DFT results

Formula & Space group & Functional & Cell volume per atom [Å³/atom] \\
\hline
PtNi3 & Pmmm & r2SCAN meta-GGA & 11.9 \\
K2AcPuO6 & P21/c & r2SCAN meta-GGA & 17.1 \\
BeRb2SiO4 & Fddd & r2SCAN meta-GGA & 16.1 \\
HfGaLiBr6 & P-31c & r2SCAN+rVV10 & 29.5 \\